Q: What does HSE06 ΔSCF on r2SCAN+rVV10 geometries give for a C atom (in a molecule with no bond to the surface; bonded to 2 H and 2 C; one of 2 alike) of intact adsorbed BuOH on amorphous SiO2 with 4.1 OH groups/nm² (adsorbate coverage of 0.69 per nm²) (remark: not checked against measurements; one small patch, and a learned potential made the glass; the surface is metastable, as it has a lower form)?
A: The core-level C 1s binding-energy shift (relative to C bonded to 2 H and 2 C in gaseous BuOH, 1.52 and 1.52 Å from its heavy neighbours) is -0.69 eV.

Task: estimate the RPBE ΔSCF on r2SCAN+rVV10 geometries result for a C atom (in CH3; bonded to 3 H, and to 3 Ru of the surface) of reacted SiMe3F (split into C2H6FSi (on Ru) and CH3 (on Ru)) on clean (0001) surface of ruthenium (adsorbate coverage of 0.99 per nm²) (remark: not checked against measurements; other products may be lower).
Answer: core-level C 1s binding-energy shift (relative to C bonded to 3 H and Si in gaseous SiMe3F, after adding the adsorbate-free surface's work function) -0.64 eV